DFT results

Compound; Space group; System; Functional; Remark; Result; observed
FO2Ta; P4/mmm; -1.5% uniaxial strain along [110]; PBEsol; -; mean transverse strain 0.526 %; -
MnP-type AsFe; Pnma; +1.5% biaxial strain in the (100) plane; PBE; -; magnetic moment 0.0 μB per atom; -
CoNiCuAl3; Pm; -; MACE-MPA-0 (machine-learned potential); without LO-TO splitting; highest zone-center phonon 350 cm⁻¹; -
O6Si2Sn; C222; -; HSE06@PBE; -; calculated smallest direct gap 5.283 eV; -
Ti2Ag; I4/mmm; on the lattice of Zr2Ag; r²SCAN; without LO-TO splitting; highest zone-center phonon 224 cm⁻¹; -
CoMn2O4; Fd-3m; -; WC; not the ground state; magnetic moment 1.0 μB per atom; CoMn2O4 (spinel): saturation moment per atom = 0.014 μB (4 K)
Sc2GaAlO6; Cm; +1.5% uniaxial strain along [100]; PBEsol; -; "energy relative to the unstrained cell 0.901 meV/atom; uniaxial stress, positive in tension 1.995 GPa"; -
Ba2MnNiO6; P4/mmm; -; MACE-MPA-0 (machine-learned potential); -; bulk modulus 98 GPa; -
Ag2CuSn; P21/m; -; PBEsol; -; volume 17 Å³ per atom; -
Lu3InN4; C2/c; -; PBEsol; doubtful; formation energy -1.4 eV per atom; -
ordered Ge0.5Sn0.5O; P4mm; on the lattice of CdSnO2; r²SCAN; -; calculated smallest direct gap 2.154 eV; -
WMoO6; P21/m; +1% biaxial strain in the (001) plane; WC; -; hole mass (harmonic mean over directions) 1.743 m_e; -
Hf2S2SeTe; P3m1; -; PBE+D3(BJ); -; density of states within about 0.2 eV of the Fermi level 0.362 states/eV per atom; -
Ti4VC2N3; R3m; -; r²SCAN; -; density of states within about 0.2 eV of the Fermi level 0.397 states/eV per atom; -
InSb3S6; R3m; -; PBE+D3(BJ); -; "density 4.797 g/cm³; mean distance to the nearest neighbour 2.671 Å; lattice constant a 3.871 Å; lattice constant c 53.82 Å; mean distance from the S site to its first shell of neighbours 2.743 Å"; -
Sn3P4; P63/m; -; LDA; -; "shear modulus (Hill average) 14.69 GPa; Young's modulus (Hill average) 39.71 GPa; elastic constant C11 61.20 GPa; elastic constant C12 38.49 GPa; elastic constant C13 29.62 GPa; elastic constant C33 84.32 GPa"; -
ordered PtS0.2Se1.2Te0.6; P3m1; +0.5% biaxial strain in the (0001) plane; r2SCAN+D3(BJ); -; "lattice constant a 3.827 Å; density 9.492 g/cm³; mean distance to the nearest neighbour 2.560 Å; shortest distance from Pt to its first shell of neighbours 2.474 Å; longest distance from Pt to its first shell of neighbours 2.656 Å"; -
Si2GeSn; P3m1; -1% biaxial strain in the (0001) plane; PBE; -; strain normal to the (0001) plane 0.343 %; -
ordered Hf0.25Ti0.75O2; C222; -3% biaxial strain in the (100) plane; CHGNet 0.3.0 (machine-learned potential); -; volume 12 Å³ per atom; -
Ca3PbF8; Cmmm; -; PET-MAD-S 1.6 (machine-learned potential); -; bulk modulus 81 GPa; -
Cd5Pd5Sr2; P-6m2; -; PET-OMAD-S (machine-learned potential); without LO-TO splitting; highest zone-center phonon 233 cm⁻¹; -
Mg2O4Sn; Pbam; -; AM05; -; volume 11 Å³ per atom; -
Al7CuRu8; I4/mmm; -; PET-OMat-S (machine-learned potential); -; "elastic constant C44 128.9 GPa; Poisson's ratio (Hill average) 0.289; longitudinal speed of sound in a polycrystal 6.314 km/s; transverse speed of sound in a polycrystal 3.441 km/s; elastic Debye temperature 480.3 K"; -
BrNNi2; P-6m2; -; PBE; -; magnetic moment 0.0 μB per atom; -